Crystal  System  Method  Remark  log10 θ_mol,eq (fractional, non-reactive) at 400 °C
amorphous SiO2 with 4.1 OH/nm²  MoOCl4 adsorbed on a full inhibitor layer of butylphosphonic acid (bound by BuPO3H2 + OH* → PC4H10O3* + H2O; 3.4 per nm²), 1.45 nm² cell, gas at 10 Pa  transition-state theory on r2SCAN+rVV10  not checked against measurements; one patch of a glass that a learned potential made; the slab has a lower form; with estimated vibrations  -7.8